tetragonal PbTiO3 (P4mm), W on Ti's site
functional: DFT-HSE06
closest tungsten–oxygen distance, charge state +2: 1.75 Å
distance of the W atom from the lattice site, charge +2: 0.18 Å
closest tungsten–oxygen distance, charge state +1: 1.74 Å
distance of the W atom from the lattice site, charge +1: 0.13 Å
closest tungsten–oxygen distance, charge state 0: 1.75 Å
distance of the W atom from the lattice site, charge 0: 0.15 Å

cuprite red copper oxide, W interstitial
functional: DFT-HSE06
remark: the guest may have taken a host atom's site; this charge state isn't settled
closest tungsten–oxygen distance, charge state +3: 1.82 Å